First-principles data

r2SCAN run on interstitial O at the asymmetric 33.6° grain boundary (-2 -13 5)/(-3 -3 2) (Σ33) in bcc Mo, site ranked 8 of 90 from the most stable by a learned potential, 0.72 solute atoms per nm² (remark: not checked against measurements) finished: segregation energy E_seg, referenced to the lowest-energy site in bulk Mo (negative means segregation is favorable) = -1.96 eV
r2SCAN run on magnesium oxide (MgO) (space group Fm-3m, no. 225), O PKA, individual trajectory, 184-atom cell, T = 0 K, struck atom bound to 6 Mg atoms and given 106 eV of kinetic energy, directed about 3° from [100] and 3° from the direction of a bonding partner, Mg atom 2.1 Å forward along the recoil axis at a lateral offset of 0.1 Å (remark: not checked against measurements) finished: stored defect energy after relaxation = 9.91 eV
optB88-vdW on rev-vdW-DF2 geometries run on clean Ru(0001), ordered monolayer of the alcohol C12H26O (R-OH → RO* + ½ H2, R = dodecyl) (remark: this kind of calculation missed its lab check) finished: packing density with the lowest energy per molecule among 3.97, 4.54 and 5.29 = 3.97 molecules/nm²
HSE06 + Boltzmann transport with a constant mean free path run on CsCl-type LiHg (space group Pm-3m), r2SCAN structure (remark: not checked against measurements) finished: transverse orbital magnetoresistance Δρ/ρ at Bλ = 100 T nm (averaged over three axes) = 0.40 %, transverse orbital magnetoresistance Δρ/ρ at Bλ = 1000 T nm (averaged over three axes) = 18 %, longitudinal orbital MR ratio [ρ(B) − ρ(0)]/ρ(0) at Bℓ = 100 T nm, three-axis mean = 0.15 %, longitudinal orbital MR ratio [ρ(B) − ρ(0)]/ρ(0) at Bℓ = 1000 T nm, three-axis mean = 5.9 %
HSE06-D3(BJ)//r2SCAN+rVV10 with a ωB97M-V cluster correction run on amorphous SiO2 surface bearing 4.1 Si-CH3 groups per square nanometer, etch step (*O)3Si(CH3) + HF(g) → (*O)3SiF + CH4(g) (HF replacing CH3), reacting Si initially has nearest neighbors O at 1.61, 1.64 and 1.66 Å and C at 1.84 Å and loses its bond to the one at 1.84 Å, 1.45 nm² cell (remark: not checked against measurements; one patch of a glass that a learned potential made; one site of one small amorphous model) finished: initial-state adsorption energy Ead (negative for binding) = -0.39 eV
PBE0-D3(BJ)//ωB97X-D3(BJ) run on gas-phase dissociative ionization e⁻ + Sn(CH2SiMe3)Cl3 → SnCl3⁺ + CH2SiMe3 + 2 e⁻ (remark: not checked against measurements) finished: thermochemical onset at 0 K = 11.62 eV
PBEsol (partly with r2SCAN force constants) + T-matrix and Boltzmann transport run on cubic gallium arsenide, lead substituting for gallium (PbGa), charge state +1, free-carrier scattering neglected, defect concentration 1 × 10²⁰ cm⁻³ (remark: the same calculation in r2SCAN missed its lab check on dopants that give free carriers; the defect's scattering is probably a little low; from a small supercell, whose images affect the defect strongly) finished: κL reduction at room temperature = 42 %, additional thermal resistivity at room temperature = 20 m K/kW
RPBE on r2SCAN geometries run on Hf on W's site in amorphous WN, mean over sites (remark: not checked against measurements; a learned potential made the glass; sites were chosen for an easy hop of the host's atom) finished: Eb(solute–V_W), neighbouring pair, positive for attraction = -0.07 eV, activation barrier for a jump into an adjacent vacant W site = 0.70 eV, Q − Q_self for the vacancy hop, with W as the self-diffusing atom (barrier difference less binding) = -0.41 eV
r2SCAN run on the bcc Ta(110) / fcc Ir(111) junction, listed from the bottom up, matched at 5:6 surface cells, strained by up to 0.6%, each crystal's close-packed rows turned from the last one's by 19° (remark: an idealized interface) finished: d_interlayer (bottom Ta/top Ir) = 2.30 Å, shortest Ta–Ir distance across the interface between the lower Ta and upper Ir slabs = 2.51 Å
ωB97X-D3(BJ) run on gaseous VMe2⁺, quintet, rearranged, cation of: dimethylvanadium finished: Hirshfeld partial charge on vanadium = 0.62 e, Hirshfeld atomic spin population of vanadium = 3.83
r2SCAN run on amorphous InGaZnO4, O atom (bonded to 3 Ga; to 1 In and 3 Ga without the defect; 2.79 Å from the defect) at an O vacancy (charge +2; the missing O was bonded to 1 In, 1 Ga and 1 Zn; nearest metals Ga at 2.3 Å, In at 2.5 Å, Zn at 2.7 Å, Ga at 2.7 Å and Ga at 3.2 Å) (remark: not checked against measurements; a learned potential made the glass; without the cell's charged background, about 0.2 eV higher per unit of positive charge; with the core hole its sign may differ) finished: initial-state O 1s core-level shift (CLS) from the mean O binding energy in the defect-free film = 0.42 eV, defect-induced initial-state shift in the O 1s binding energy of the same atom = 0.23 eV
B2GP-PLYP-D3(BJ)//ωB97X-D3(BJ) run on gaseous SiCl2(NHMe2), name: dichloro(dimethylamine)silicon (remark: not checked against measurements) finished: vertical IP = 8.23 eV, adiabatic IE = 7.37 eV, electron affinity (adiabatic, anion in loosely held pieces) = 0.33 eV, vertical photodetachment energy of the anion (loosely associated fragments) = 2.55 eV
r2SCAN on r2SCAN+rVV10 geometries run on clean C54-TiSi2(001) slab, C atom (in C4H10N; bonded to 2 H, N and C; one of 2 alike) of reacted Ta(NtBu)(NEt2)3 (split into C12H29N3Ta (on Si and Ti) and C4H10N (on Si and Ti)), surface concentration Γ = 0.64 nm⁻² (remark: the thin slab distorts; the surface is metastable, as it has a lower form; other products may be lower) finished: Bader charge on C in the ground state = 0.33 e, Bader charge on C in the core-hole state, including the charge of the hole = -0.76 e, change in adsorbate Bader electron population from the ground state to the core-hole state (overestimates electron transfer) = 0.51
HISS run on zinc blende indium phosphide, hydrogen interstitial (H_i), N↑ − N↓ equivalent to 1 μB at q = 0 and 0 μB at q = -1, higher-lying local minimum at q = 0 (remark: one charge is never the lowest (negative U); such values missed their lab check) finished: vertical PL energy, conduction band electron captured by the defect at q = 0 = 0.46 eV, vertical photoionization energy for electron emission from charge state -1 = 1.53 eV, vertical luminescence energy for valence-band hole capture, initial defect charge -1 = 0.20 eV, vertical excitation energy from the VBM to the defect level, initial charge state 0 = 1.27 eV
r2SCAN+rVV10//rev-vdW-DF2 run on the reaction MoNI3* → MoNI2* + I* on Mo/N-terminated β-Mo2N(001) (remark: this method puts whole depositions too far uphill; the program warned about an electronic state) finished: reaction energy for separately adsorbed reactants and products = -0.48 eV
PBEsol on rescaled r2SCAN geometries run on nickel monoaluminide (NiAl) (space group Pm-3m, no. 221), unsupported 0.74-nm-thick nanosheet with (111) faces, made, 9 atomic planes, Al termination on each side, ordered H adsorption on the top surface at 7.1 atoms nm⁻², [10-1] transport at 300 K (remark: not checked against measurements) finished: ballistic conductance per width G/W at -0.2 eV relative to the Fermi level = 7.60 G₀/nm, ballistic conductance per width G/W at -0.1 eV relative to the Fermi level = 6.79 G₀/nm, ballistic conductance per width G/W at +0.1 eV relative to the Fermi level = 7.25 G₀/nm, ballistic conductance per width G/W at +0.2 eV relative to the Fermi level = 7.38 G₀/nm
rev-vdW-DF2 run on two-layer SnSe2 in antiparallel alignment with one layer translated half the way from AbC AcB to AbC BaC stacking, anions in capital letters, lowest plane first, electric field D/ε0 applied along the stacking axis, positive bottom to top, atoms not allowed to move (remark: not checked against measurements) finished: E_tot − E_tot(AbC AcB stacking) at displacement field D/ε0 = -2 V/nm = 25.36 meV per unit cell, E_tot − E_tot(AbC AcB stacking) at displacement field D/ε0 = -1 V/nm = 25.64 meV per unit cell, E_tot − E_tot(AbC AcB stacking) at displacement field D/ε0 = -0.4 V/nm = 25.79 meV per unit cell, E_tot − E_tot(AbC AcB stacking) at displacement field D/ε0 = 0 V/nm = 25.88 meV per unit cell, E_tot − E_tot(AbC AcB stacking) at displacement field D/ε0 = 0.4 V/nm = 25.97 meV per unit cell, E_tot − E_tot(AbC AcB stacking) at displacement field D/ε0 = 1 V/nm = 26.08 meV per unit cell
LDA on r2SCAN+rVV10 geometries run on unsupported (011) nanosheet comprising 8 cationic layers of orthorhombic Pca21-ZrO2, polar axis [001], clean surfaces, cell relaxed in plane, unrelaxed areas, surfaces named by the polarization before relaxation (remark: not checked against measurements) finished: bulk energy difference ΔE, parent phase minus monoclinic (P21/c) phase = 40.1 meV per cation
transition-state theory on rev-vdW-DF2//r2SCAN+rVV10 run on clean (100) surface of TiN, dicarbonyl(methylcyclopentadienyl)(nitrosyl)molybdenum adsorbed on a full inhibitor layer of butanethiol (bound by BuSH → C4H9S* + ½ H2; 5.6 per nm²), less one molecule per cell,, 10 Pa gas pressure, 1.78 nm² cell (remark: not checked against measurements; the reference layer relaxed to a lower form; with estimated vibrations) finished: log10 of the equilibrium site occupancy (fraction of sites) by the intact molecule at 250 °C, neglecting reactions = -10.2
ωB97X-D3(BJ) run on gaseous CoMe(CO)3⁺, doublet, cation of: tricarbonyl(methyl)cobalt finished: minimum Co–C distance between central atom and ligand = 1.875 Å, longest centre–ligand distance r_max(Co–C) = 1.995 Å, minimum C-Co-C angle = 83 deg, widest C–Co–C angle = 179 deg
LAK on r2SCAN geometries run on non-crystalline In–Ga–Zn oxide with [In]:[Ga]:[Zn] = 1:2:1, O atom (bonded to 2 In, 1 Ga and 1 Zn; 3.20 Å from the defect) at an O vacancy holding one H (charge -1; as H on metal; the missing O was bonded to 2 In and 1 Ga; nearest metals Ga at 1.6 Å, In at 1.9 Å, In at 2.3 Å, In at 3.2 Å and Zn at 3.3 Å) (remark: such values missed their lab check; a learned potential made the glass; metals trap two of the electrons, and in HSE06 such forms are almost never as stable as charge +1) finished: ¹⁷O quadrupole coupling constant (C_Q) = 3.18 MHz
ωB97M-V//ωB97X-D3(BJ) run on S atom loss from gaseous WSF3 to form WF3 (remark: not checked against measurements; a ground state's spin is unsure) finished: ΔE_diss(0 K) = 4.83 eV
PBEsol + Boltzmann transport with a constant relaxation time run on L1₂-ordered Pt3Ag, after r2SCAN structural relaxation (remark: the same calculation in r2SCAN missed its lab check on Hall coefficients for a constant mean free path) finished: ordinary Hall coefficient for ωcτ ≪ 1 at 295 K (RH < 0 for electrons) = -1.33 ×10⁻¹⁰ m³/C
harmonic transition-state theory on r2SCAN+rVV10//rev-vdW-DF2 run on surface reaction SiH2CH3* → CH3* + SiH2* on the Si termination of HfSi(210) indexed with b < c < a (remark: the same calculation in rev-vdW-DF2 missed its lab check on barriers; the barrier may be far too high, as the path may not begin at the reactant's lowest pose) finished: log10 of the forward rate constant in s⁻¹ at 200 °C = -0.6, log10 of the forward rate constant in s⁻¹ at 300 °C = 1.7, log10 of the forward rate constant in s⁻¹ at 400 °C = 3.4, log10 of the reverse rate constant in s⁻¹ at 300 °C, per site at unit coverages = 8.1